1. spinel Ge$_3$N$_4$: r2SCAN meta-GGA enthalpy of formation -0.06 eV atom⁻¹ [observed: Ge3N4 (phase not stated): formation enthalpy = -65.27 kJ/mol (298 K)]
2. AgCuI2 in I-42d: r2SCAN+rVV10 enthalpy of formation -0.20 eV atom⁻¹
3. Pb$_2$O(CO$_3$) in No. 12: r2SCAN+rVV10 enthalpy of formation -1.42 eV atom⁻¹ [observed: Pb2O(CO3) (phase not stated): formation enthalpy = -219.5 kcal/mol (298 K, basic carbonate PbO.PbCO3)]
4. NaHf$_2$N$_3$ in No. 71: DFT (PBEsol) enthalpy of formation -1.49 eV atom⁻¹
5. SrIrGe$_2$ in No. 63: r2SCAN meta-GGA enthalpy of formation -0.66 eV atom⁻¹
6. MgZnGa in No. 186: DFT (PBEsol) enthalpy of formation -0.11 eV atom⁻¹
7. LaAu2In2 in P4/nmm: r2SCAN meta-GGA enthalpy of formation -0.68 eV atom⁻¹
8. Cs$_3$Te$_2$Cl$_2$ in No. 139: r2SCAN+rVV10 enthalpy of formation -1.63 eV atom⁻¹
9. SrCuH$_3$ in No. 221: r2SCAN meta-GGA enthalpy of formation -0.37 eV atom⁻¹
10. RbCdScTe$_3$ in No. 166: r2SCAN meta-GGA enthalpy of formation -1.15 eV atom⁻¹
11. Ba3Pb2Br10 in Pnma: r2SCAN+rVV10 enthalpy of formation -1.95 eV atom⁻¹
12. Cs$_2$(NO$_2$)Cl in No. 38: HSE06+D3 enthalpy of formation -1.41 eV atom⁻¹
13. CaCu$_2$Si in No. 194: DFT (PBEsol) enthalpy of formation -0.34 eV atom⁻¹
14. PdZrSe2 in P3m1: r2SCAN meta-GGA enthalpy of formation -1.06 eV atom⁻¹
15. Zr$_2$CoP in No. 59: r2SCAN meta-GGA enthalpy of formation -0.97 eV atom⁻¹
16. Mg$_2$HgIn in No. 139, NM calculation: r2SCAN meta-GGA enthalpy of formation -0.16 eV atom⁻¹
17. SrCaHgSbAs in No. 36: r2SCAN meta-GGA enthalpy of formation -0.97 eV atom⁻¹
18. BaTeO3 in P-1: r2SCAN meta-GGA enthalpy of formation -2.09 eV atom⁻¹
19. RbEuCl$_3$ in No. 221: r2SCAN+rVV10 enthalpy of formation -2.54 eV atom⁻¹
20. BiNbS$_2$ in No. 194: DFT (PBEsol) enthalpy of formation -0.92 eV atom⁻¹
21. CaCdH in No. 129: r2SCAN meta-GGA enthalpy of formation -0.47 eV atom⁻¹
22. GeP2S in Pmn21: r2SCAN+rVV10 enthalpy of formation -0.12 eV atom⁻¹
23. Sr2AtBrF2 in P4mm: r2SCAN+rVV10 enthalpy of formation -3.22 eV atom⁻¹
24. MnF$_4$ in No. 33: r2SCAN+U enthalpy of formation -2.41 eV atom⁻¹ [observed: MnF4 (phase not stated): formation enthalpy = -1108 kJ/mol, or -2.297 eV/atom (298 K)]
25. Au$_2$P$_3$ in No. 12: r2SCAN+rVV10 enthalpy of formation -0.14 eV atom⁻¹ [observed: formation enthalpy = -97.5 kJ/mol, or -0.202 eV/atom (298 K, relative to white phosphorus)]
26. cubic K$_3$Bi: r2SCAN+rVV10 enthalpy of formation -0.51 eV atom⁻¹ [observed: K3Bi (P63/mmc): formation enthalpy = -0.5866 eV/atom]
27. Cs2LiAlP2 in Ibam: r2SCAN+rVV10 enthalpy of formation -0.79 eV atom⁻¹
28. Li$_2$AuP in No. 63: r2SCAN+rVV10 enthalpy of formation -0.61 eV atom⁻¹
29. Pd4AuTl2Se2 in P4/mmm: r2SCAN+rVV10 enthalpy of formation -0.29 eV atom⁻¹
30. Th$_2$Be$_2$AlSi in No. 44: r2SCAN meta-GGA enthalpy of formation -0.45 eV atom⁻¹
31. Li$_2$NH in No. 11: r2SCAN+D3 enthalpy of formation -0.62 eV atom⁻¹ [observed: Li2NH (cubic): formation enthalpy = -221 kJ/mol, or -0.573 eV/atom (298 K)]
32. LiCaMgSiN3 in C2/m: r2SCAN meta-GGA enthalpy of formation -1.20 eV atom⁻¹